formula & case & method & remark & result \\
\hline
bare RuAl(110) surface & Cl atom (in Cl2MoO2; bonded to Mo, and to Ru of the surface) of reacted MoO2Cl2 (split into Cl2MoO (on Al and Ru) and O (on Al and Ru)), areal coverage of 1.00 per square nanometer & PBEsol ΔSCF on r²SCAN+rVV10 geometries & not checked against measurements; other products may be lower & core-level Cl 2p3/2 binding-energy shift (relative to Cl bonded to Mo in gaseous MoO2Cl2, after adding the adsorbate-free surface's work function) -2.89 eV \\
bare Ir(111) & Cl atom (bonded to Mo, and to Ir of the surface; Cl-Mo 2.57 Å, Cl-surface Ir 2.38 Å; one of 2 alike) of intact adsorbed MoOCl4, coverage 0.98 per nm² & RPBE ΔSCF on r²SCAN+rVV10 geometries & not checked against measurements; partly dissociated, with a bond stretched by over 18%; at best metastable, as a reacted form is lower & core-level Cl 2p3/2 binding-energy shift (relative to Cl bonded to Mo in gaseous MoOCl4, after adding the adsorbate-free surface's work function) -2.22 eV \\
amorphous InGaZnO4 surface at a coverage of 6.9 OH per nm² & Cl atom (bonded to Ti, and to In of the surface) of intact adsorbed TiCl4, areal coverage of 0.86 per square nanometer & r²SCAN ΔSCF on r²SCAN+rVV10 geometries & not checked against measurements; one small patch, and a learned potential made the glass; the surface is metastable, as it has a lower form; a bond of the surface opens & core-level Cl 2p3/2 binding-energy shift (relative to Cl bonded to Ti in gaseous TiCl4) -2.10 eV; initial-state part of the Cl 2p3/2 shift (relative to Cl bonded to Ti in gaseous TiCl4) -1.04 eV; final-state (screening) part of the Cl 2p3/2 shift (relative to Cl bonded to Ti in gaseous TiCl4) -1.06 eV \\
amorphous Al2O3 with 7.2 F per nm² & Cl atom (bonded to Ti, and to Al of the surface; Cl-Ti 2.66 Å, Cl-surface Al 2.30 Å) of intact adsorbed TiCl4, coverage 0.90 per nm² & HSE06 ΔSCF on r²SCAN+rVV10 geometries & not checked against measurements; one small patch, and a learned potential made the glass; the surface is metastable, as it has a lower form; partly dissociated, with a bond stretched by over 18%; a bond of the surface opens & core-level Cl 2p3/2 binding-energy shift (relative to Cl bonded to Ti in gaseous TiCl4) 0.03 eV \\
pristine (010) facet of Pnma NiSi (smallest lattice constant b) & Cl atom (bonded to Si, and to Ni of the surface; one of 2 alike) of intact adsorbed SiH2Cl2, areal coverage of 0.89 per square nanometer & PBEsol ΔSCF on r²SCAN+rVV10 geometries & not checked against measurements; the thin slab distorts; the surface is metastable, as it has a lower form; at best metastable, as a reacted form is lower & core-level Cl 2p3/2 binding-energy shift (relative to Cl bonded to Si in gaseous SiH2Cl2, after adding the adsorbate-free surface's work function) -3.11 eV \\
Si(100)-(2×1):H with H–Si–Si–H dimers & Cl atom (bonded to Si of the surface) of reacted SOCl2 (split into ClOS (on Si) and Cl (on Si)), areal coverage of 0.85 per square nanometer & HSE06 ΔSCF on r²SCAN+rVV10 geometries & not checked against measurements; other products may be lower & core-level Cl 2p3/2 binding-energy shift (relative to Cl bonded to S in gaseous SOCl2) -2.50 eV \\
O(2×2)/Ru(0001) surface with hcp-site O at 1/4 ML coverage & Cl atom (bonded to Ta, and to 2 Ru of the surface) of intact adsorbed TaCl5, areal coverage of 0.99 per square nanometer & r²SCAN ΔSCF on r²SCAN+rVV10 geometries & not checked against measurements & core-level Cl 2p3/2 binding-energy shift (relative to Cl bonded to Ta in gaseous TaCl5, 2.27 Å from its heavy neighbour, after adding the adsorbate-free surface's work function) -2.21 eV; initial-state part of the Cl 2p3/2 shift (relative to Cl bonded to Ta in gaseous TaCl5, 2.27 Å from its heavy neighbour, after adding the adsorbate-free surface's work function) 0.49 eV; final-state (screening) part of the Cl 2p3/2 shift (relative to Cl bonded to Ta in gaseous TaCl5, 2.27 Å from its heavy neighbour, after adding the adsorbate-free surface's work function) -2.70 eV \\
bare Mo(110) & Cl atom (in Cl2Mo; bonded to Mo, and to 2 Mo of the surface) of the adsorbed product of the step MoCl3* → MoCl2* + Cl* (earlier: MoCl5 dissociates at its bond to Cl, then the fragment gives Cl to the face), coverage 0.89 per nm² & r²SCAN ΔSCF on r²SCAN+rVV10 geometries & not checked against measurements; the product may have lower forms & core-level Cl 2p3/2 binding-energy shift (relative to Cl bonded to H in gaseous HCl, after adding the adsorbate-free surface's work function) -3.26 eV; initial-state part of the Cl 2p3/2 shift (relative to Cl bonded to H in gaseous HCl, after adding the adsorbate-free surface's work function) 0.99 eV; final-state (screening) part of the Cl 2p3/2 shift (relative to Cl bonded to H in gaseous HCl, after adding the adsorbate-free surface's work function) -4.25 eV \\